With r²SCAN+rVV10, we obtain for a F<sub>As</sub> center in InAs a nearest-neighbor F-In distance (charge state +2) of 2.25 Å, an off-center distance of the F dopant, charge state +2 of 0.75 Å, a nearest-neighbor F-In distance (charge state 0) of 2.24 Å and an off-center distance of the F dopant, charge state 0 of 1.10 Å.